crystal	system	method	remark	shortest Al-Al distance across the interface [Å]	shortest Al-O distance across the interface [Å]
coincidence interface of Al(111) with Al-terminated α-Al2O3(0001)	surface cell ratio 3:1, misorientation 30°, ε1 = 2.8% and ε2 = 2.8% in Al$_{2}$O$_{3}$	r²SCAN	an idealized interface	2.62	1.91